Cs2PaUO6(100) slab (Fm-3m) by r²SCAN → E_vac − E_VBM 2.50 eV